r2SCAN+rVV10 run on OSG (SiCOH) with one methyl group per Si atom (modeled as Si22C22O33H66), reaction Si-CH3 + HF → Si-F + CH4 of one molecule with one Si-CH3 bond, TS structure, single representative site, starting from Si-C length 1.84 Å, attacked Si coordination 3 O + 1 C, leaving C coordination 3 H + 1 Si, angles at C of 110, 111 and 113 deg to the bond (remark: the glass is a bond-switching model) finished: attacked-Si Bader charge = 3.20 e, Bader charge q(C) of the leaving atom = -0.70 e, Bader charge q of the F from the incoming molecule = -0.80 e, q_Bader(transferred H) = 0.46 e
PBE0-D3(BJ)//ωB97X-D3(BJ) run on Al(CH3)2Cl···CH3 pre-reaction complex for gas-phase abstraction leading to Al(CH3)2 + CH3Cl, spin multiplicity 2 (remark: not checked against measurements) finished: enthalpy change from the free reactants at 298 K = -33.0 kJ mol⁻¹
optB86b-vdW run on three-layer MoSe2/WSe2/MoSe2 vdW heterostack with stacking order AbA-BcB-AbA, atomic planes listed from the bottom, A/B/C for anions, layers strained to share one in-plane unit cell (remark: not checked against measurements) finished: interplanar spacing across the van der Waals gap between layers 1 and 2 from the bottom = 3.184 Å, interplanar spacing across the van der Waals gap between layers 2 and 3 from the bottom = 3.184 Å
HSE06 on r2SCAN geometries run on a-In-Zn-O (cation ratio In:Zn = 5:1), In atom (bonded to 6 O at 2.07 to 2.33 Å), quenched, defect-free, sample ID 1 (remark: such values missed their lab check, which had only other elements; a learned potential made the glass) finished: quadrupole coupling constant C_Q of ¹¹⁵In = 351 MHz
r2SCAN+rVV10 run on bare TiN(100), reaction HfCp2Cl2 → C10H9Cl2Hf* + H* (by C-H scission, with the H going to the surface's N; HfCp2Cl2 = dichlorobis(cyclopentadienyl)hafnium), 1.16 nm² cell finished: bond distance of the new H-N bond in the final state = 1.03 Å
r2SCAN+rVV10 run on HNMe2 adsorbed on bare monoclinic ZrO2(-111), non-dissociative adsorption, θ = 0.75 nm⁻² finished: Bader charge on the adsorbate (net, positive for electron loss) = 0.07 e, adsorbate-induced shift of the vacuum level = -0.61 eV
r2SCAN-D4/SMD//B3LYP-D4 run on the aqueous reaction H2O2 + Ga(OH)2(AsH2)(H2O) → H2O + Ga(OH)2(OAsH2)(H2O), undissociated molecules at 1 mol/L in pure water, no explicit solvent (remark: checked against only a few measurements) finished: Gibbs free energy of reaction at 25 °C = -298.9 kJ mol⁻¹
DFT-r2SCAN run on beta-gallium oxide, vacancy-assisted diffusion of substitutional Si on Ga sites, path: the lowest for long-range travel within one plane, charge -2 (remark: depends on the cell's size; not checked against measurements) finished: migration energy = 3.13 eV
r2SCAN+rVV10//rev-vdW-DF2 run on reaction Zr(cyclo[CCHCHCHCH])(N(CH3)2)3* → Zr(N(CH3)2)3* + cyclo[CCHCHCHCH]* on Si-terminated ZrSi2(021) (axes c < a < b) (remark: this method puts whole depositions too far uphill) finished: reaction energy with each species adsorbed separately = 0.06 eV
ωB97M-V//r2SCAN+rVV10 run on fluorinated monoclinic ZrO2(-111), with 18.0 F per nm², reaction Zr* + 4 F* + 2 NH3(g) → Zr vacancy + ZrF4(NH3)2(g) at a top Zr atom (originally bonded to already come out onto the surface, 6.4 Å from its site, and has 6 F), in a rebuilt form of the surface, 1.33 nm² cell (remark: not checked against measurements; the surface has many rebuilt forms, and lower ones may exist; the surface is metastable, as it has a lower form) finished: overall reaction energy, normalised to the number of atoms removed = 0.63 eV
ωB97M-V/SMD//B3LYP-D4 run on transition state of the first step of aqueous silicon–nitrogen bond cleavage by H2SO4 in the silicon nitride model compound Si(OH)3–NH2, 3 further explicit waters, etchant at 1 mol/L, its parts already together, associative path; at this point: Si-O forms and H transfer finished: Wiberg bond index (WBI) for the Si-N bond to the departing group = 0.50, IAO partial charge of the central Si = 1.88 e, IAO atomic charge on the departing N atom = -0.78 e, Wiberg bond index of the forming Si–O bond = 0.24
r2SCAN on r2SCAN+rVV10 geometries run on α-cristobalite SiO2(101) surface with 4.9 single silanol groups per nm², C atom (bonded to 3 H and C; one of 2 alike) of intact adsorbed Mg(EtCp)2, θ = 0.61 nm⁻² finished: ground-state q_Bader(C) = 0.06 e, Bader charge on core-ionised C, counting the hole's positive charge = -1.09 e, Bader electrons gained by the adsorbate upon core-hole creation (overestimates the charge transfer) = 0.04, range of initial-state C 1s core-level shifts among like atoms (max − min) = 0.07 eV
DFT-HSE06 run on Σ13 (431)[-111] symmetric tilt grain boundary in rock-salt MgO (remark: from thin grains and few k-points, so it can be tenths of an eV off) finished: calculated bandgap = 4.83 eV, highest occupied level minus bulk valence band maximum = 0.47 eV, lowest unoccupied state energy referenced to the bulk conduction-band minimum = -1.25 eV
ωB97M-V//ωB97X-D3(BJ) run on gaseous Si(tBu)Cl3, name: (tert-butyl)trichlorosilane finished: weight of Cl-centered 3p orbitals in the relaxed anion's excess-electron orbital = 34 %, weight of Si-centered 3p orbitals in the relaxed anion's excess-electron orbital = 31 %, weight of Si-centered 3s orbitals in the relaxed anion's excess-electron orbital = 24 %, contribution from outside the free atoms' occupied shells to the extra electron's orbital in the optimised anion = 4 %, excess-electron orbital RMS radius (optimised anion) = 2.1 Å
rev-vdW-DF2//r2SCAN+rVV10 run on (10-14) CoCl2 surface, reaction Co(acac)* + Cl* → Co vacancy + CoCl(acac)(g) at a top Co atom (originally bonded to 5 Cl), 1.49 nm² surface cell (remark: not checked against measurements) finished: E_des of the etch product = 1.54 eV
HSE06 + Boltzmann transport with a constant mean free path run on CaPdCd2 [Pnma, #62], r2SCAN-optimized geometry with lattice parameters c < a < b (remark: the same calculation in r2SCAN missed its lab check; the mean Hall coefficient's sign depends on the scattering that is assumed) finished: initial slope dρ_H/dB of the ordinary Hall resistivity for B ∥ a at 295 K (negative if electron-like) = -0.010 ×10⁻¹⁰ m³/C, ordinary Hall coefficient for B ∥ b and ωcτ ≪ 1 at 295 K (RH < 0 for electrons) = -0.195 ×10⁻¹⁰ m³/C, low-field ordinary RH (295 K, H ∥ c) = 3.83 ×10⁻¹⁰ m³/C, ordinary Hall coefficient R0 in the weak-field limit at 295 K, averaged over directions (negative for electron-like carriers) = 1.21 ×10⁻¹⁰ m³/C
r2SCAN ΔSCF on r2SCAN+rVV10 geometries run on amorphous InGaZnO4 with 6.9 OH per nm², Hf atom (bonded to 4 Cl, and to 2 O of the surface) of intact adsorbed HfCl4, coverage 0.86 per nm² (remark: not checked against measurements; one small patch, and a learned potential made the glass; the surface is metastable, as it has a lower form; a bond of the surface opens; less sure for a transition metal in a compound) finished: EB(Hf 4f7/2) − EB(Hf 4f7/2 of Hf bonded to 4 Cl in gas-phase HfCl4) = -2.99 eV, Hf 4f7/2 BE shift, initial-state part (reference: Hf bonded to 4 Cl in gas-phase HfCl4) = -1.80 eV, Hf 4f7/2 core-level shift minus its initial-state part, relative to Hf bonded to 4 Cl in gas-phase HfCl4 = -1.19 eV
B2GP-PLYP-D3(BJ)//ωB97X-D3(BJ) run on gaseous Se(SH)⁺, triplet, cation of: (sulfanyl)selenium (remark: the singlet is spin-contaminated, so the true gap may differ much; a ground state's spin is unsure) finished: singlet–triplet electronic energy gap (ES − ET) = 0.03 eV
RPBE run on Ag segregated at the Σ9 (114)[1-10] symmetric tilt grain boundary in bcc Mo, solute concentration at the boundary of 1 atom/0.84 nm² (remark: the same calculation in r2SCAN missed its lab check) finished: segregation energy at the preferred site with respect to the substitutional position in bulk Mo (negative = exothermic) = -1.33 eV
ωB97M-V without VV10//ωB97X-D3(BJ) run on gaseous ScBr3, name: scandium tribromide finished: dipole moment = 0.01 D
r2SCAN+rVV10//rev-vdW-DF2 run on reaction of adsorbed RuCl2(CO)3 with adsorbed AlH2 to form adsorbed RuCl(CO)3 and AlH2Cl on Ru(0001) (remark: the same calculation in rev-vdW-DF2 missed its lab check; the barrier may be too low, as DFT didn't follow the whole path) finished: barrier height from the separately adsorbed reactants = 0.27 eV
DFT-PBEsol run on undoped tetragonal Hf0.25Zr0.75O2 (P42/nmc) with charge-uncompensated vacancies on 6.25% of O sites, relaxed lattice parameters and positions (zero stress), one Zr24Hf8O60 SQS, no configurational averaging (remark: not checked against measurements) finished: shortest cell edge in the pseudocubic setting = 5.050 Å, middle pseudocubic lattice parameter = 5.061 Å, max(apc, bpc, cpc) = 5.148 Å
DFT-r2SCAN run on 2H-tungsten disulfide [P63/mmc, #194], vacant W site, 2H polytype, at the measured lattice, charge 0, atom: W with 6 S at 2.33 to 2.42 Å, 3.2 Å from the defect finished: W Bader charge q (ground state) = 1.47 e
HSE06 ΔSCF on r2SCAN+rVV10 geometries run on clean GaN(10-10), surface N atom (bonded to H and 3 Ga; level with the adsorbate-free surface's top heavy atom) beside reacted HF (split into F (on Ga) and H (on N)), θ = 1.01 nm⁻² (remark: its lab check passed, but had no case like this; other products may be lower) finished: N 1s BE (vs. E_vac of the adsorbate-free surface, one-point calibration to experiment) = 402.71 eV, XPS chemical shift of N 1s from the substrate component = 0.92 eV
HISS run on silicon (Si), interstitial Tc atom, net magnetization 0 μB (q = +1), 1 μB (q = 0) finished: mass-weighted structural difference ΔQ = (Σ mi ΔR_i²)^½ between charge states +1 and 0 = 0.41 amu^½ Å, maximum displacement of any atom between the q = +1 and q = 0 geometries = 0.01 Å
r2SCAN on HSE06 geometries run on α-Al2O3 [R-3c], C on O's site next to interstitial H, charge 0, spin 1/2, about C1 symmetry, nucleus: O with 4 Al at 1.86 to 1.99 Å, 2.72 Å from the atom with the most spin (remark: in a test radical the isotropic part was over 25% off the all-electron value) finished: Fermi contact hyperfine coupling a_iso of ¹⁷O = -14.8 MHz, uniaxial hyperfine constant b of the oxygen-17 nucleus (A∥ = a + 2b) = -6.51 MHz
DFT-r2SCAN run on interstitial oxygen in amorphous indium gallium oxide (In:Ga = 1:5), site that at defect charge 0 hosts a peroxo group, with two O–Ga bonds of 1.99 and 2.07 Å from one O and two of 1.88 and 2.34 Å from the other (remark: a learned potential made the glass; not checked against measurements, and a related check on crystals missed; a single hole may be bound too weakly; one site in one model; a lower form of another sort isn't counted) finished: effective two-electron correlation energy (U_eff) = -0.15 eV
DFT-PBEsol run on bare m-HfO2(-111), band of the symmetric Si-C stretch of CH3 bonded to Si (one mode per cell) at the reacting site after the step SiMe3(NMe2) → SiMe3* + NMe2*, cell area 1.3 nm² (remark: such values missed their lab check in r2SCAN+rVV10; the product may have lower forms) finished: harmonic wavenumber = 612 cm⁻¹
LAK + Boltzmann transport with a constant mean free path run on B20 rhodium silicide, cell and coordinates from the r²SCAN meta-GGA (remark: the same calculation in r2SCAN missed its lab check; the mean Hall coefficient's sign depends on the scattering that is assumed) finished: apparent carrier concentration from the magnitude of the mean Hall coefficient at 295 K = 7.68 ×10²² cm⁻³, Hall mobility μH at 295 K per nanometer of mean free path = 0.105 cm²/(V s)
RPBE run on PtAl2 [Fm-3m], fluorite-type structure, in shear on (001) along [100], other stresses relaxed finished: true stress in shear at 1.4% strain = 0.64 GPa, true stress in shear at 3.5% strain = 1.50 GPa, true stress in shear at 7% strain = 2.43 GPa, true stress in shear at 8.8% strain = 2.85 GPa
HSE06 on r2SCAN geometries run on amorphous In-Ga-Zn-O (In:Ga:Zn = 1:1:4), Zn atom (bonded to 4 O at 1.87 to 2.04 Å), quenched, defect-free, sample ID 3 (remark: such values missed their lab check; a learned potential made the glass; the sign means little, as η is near 1) finished: ⁶⁷Zn quadrupole coupling C_Q (eQV_zz/h) = -20.7 MHz
PBEsol + Boltzmann transport with a constant relaxation time run on β-lithium aluminide, cell and coordinates from the r²SCAN meta-GGA (remark: the same calculation in r2SCAN missed its lab check on Hall coefficients for a constant mean free path; the mean Hall coefficient's sign depends on the scattering that is assumed) finished: ordinary RH (295 K, B → 0) = 19.2 ×10⁻¹⁰ m³/C